First-principles data

Within HSE06, as a correction to r²SCAN+rVV10, a (100)-oriented surface of Li<sub>2</sub>SiO<sub>3</sub> (#36) is found to have an IP_HSE06 of 7.01 eV and a depth of the HSE06 conduction band edge below the vacuum level at the most stable surface of -0.21 eV.
Mg3TiO2(BO3)2 (P21/m) was studied in r2SCAN, where its calculated band-gap energy equals 0.30 eV.
Within HSE06, PrBi<sub>7</sub>Zr<sub>6</sub>O<sub>24</sub> (praseodymium bismuth zirconium oxide) (#1) (remark: 4f levels left out) is found to have a calculated E<sub>g</sub>^dir of 4.12 eV and a calculated band gap including spin-orbit coupling of 3.71 eV.
M-type hexaferrite LaFe<sub>12</sub>O<sub>19</sub> was studied in r²SCAN+U, where its calculated density equals 5.35 g/cm³ and its energy above the lowest-energy combination of other phases equals 24 meV per atom.